Simulation summary

According to r2SCAN+rVV10, Rh4H3 (space group Pm-3m) has a largest site-resolved magnetic moment of 0.73 Bohr magnetons, a net magnetization of 0.61 T, a spin polarization ratio at the Fermi energy (absolute value) of 15 % and an energy by which FM order is favored over the best competing order of 27 meV per magnetic atom.